First-principles data

DFT (r2SCAN) gives HfIrSn (space group P-62m) an incompressibility of 180 GPa.

r2SCAN+rVV10 predicts that CH2HgN5 (space group P21/c) has an incompressibility of 30 GPa.